Calculated properties

| Formula | Symmetry | System | Method | Remark | True interstitial energy above the ground-state configuration on a host lattice site [eV] |
|---|---|---|---|---|---|
| W$_{2}$N | I4$_{1}$/amd, No. 141 | migration of the Ta interstitial | optB86b-vdW on r²SCAN geometries | not checked against measurements; the host's order may not be its lowest | 1.10 |
| HfN | Fm$\bar{3}$m, No. 225 | migration of the Ru interstitial | optB86b-vdW on r²SCAN geometries | not checked against measurements | 0.03 |